First-principles data

1. monoclinic Tl3Pm2HoSe6 (space group C2/m, no. 12): r2SCAN+rVV10 average electron effective mass 0.78 m_0